## ZrGeTe [P4/nmm], phosphorus on the tellurium site, 1 in 8
LDA results
theoretical ε(lowest unoccupied) − ε(highest occupied): 0.000 eV

## Cu2InGaO4 [P-3m1]
PBE+D4 results
theoretical largest spacing between adjacent energy levels near the Fermi level: 0.379 eV
theoretical ε(lowest unoccupied) − ε(highest occupied): 0.379 eV

## Ni<sub>2</sub>ThB<sub>2</sub>C [Fmmm]
PBEsol results
average volume per atom: 11.2 Å3/atom

## rhodium, (111)-oriented slab, about 11 Å thick
PBEsol results
unit-cell parameter a: 2.675 Å
mean nearest-neighbor separation: 2.647 Å
vertical distance between the top and bottom atoms: 8.647 Å

## NiCoSi<sub>4</sub> [P4/mmm], neutral cobalt antisite on the nickel site, 24-atom cell
PBE results
density of states N(E) averaged over approximately E<sub>F</sub> ± 0.4 eV: 0.223 states/eV per atom

## ordered Sb<sub>2</sub>Se<sub>1.5</sub>Te<sub>1.5</sub> [C2/m], (010) surface, 8.3 Å film
HSE06 results
theoretical energy band gap: 1.47 eV
lab value: bulk Sb2Se1.5Te1.5 (alloy): optical gap 0.09 eV (optical properties)

## CrZr<sub>4</sub>N<sub>5</sub> [Immm]
PBEsol results
density of states N(E) averaged over approximately E<sub>F</sub> ± 0.2 eV: 0.332 states/eV per atom
spin polarization near E<sub>F</sub>: -3.08 %
maximum local spin moment: 2.207 μ_B

## chromium monoboride [Cmcm], (001) surface, 8.7 Å film
PBEsol results
remark: doubtful: it includes the strain energy of another functional's geometry
specific surface energy: 4.37 J/m²